We ran LAK on r2SCAN geometries on an In atom (bonded to 6 O; 3.73 Å from the defect) at interstitial H (charge +1; as a hydroxyl; nearest metals In at 2.6 Å, In at 2.6 Å, In at 2.8 Å, Ga at 3.3 Å and In at 3.3 Å) in amorphous InGaZnO4 (remark: such values missed their lab check, which had only other elements; a learned potential made the glass) and found that its quadrupole coupling C_Q of ¹¹⁵In is 65 MHz.